Simulation summary

pristine Ta(110), surface Ta atom (bonded to H and 10 Ta; level with the adsorbate-free surface's top heavy atom; one of 2 alike) beside reacted GaEt3 (split into C2H5Ga (on Ta), C2H5 (on Ta), C2H4 (on Ta) and H (on Ta)), coverage 0.81 per nm²
functional: PBEsol ΔSCF on r2SCAN+rVV10 geometries
remark: its lab check passed, but had no case like this; other products may be lower
Ta 4f7/2 BE (vs. EF, one-point calibration to experiment): 21.98 eV
XPS chemical shift of Ta 4f7/2 from the substrate component: 0.41 eV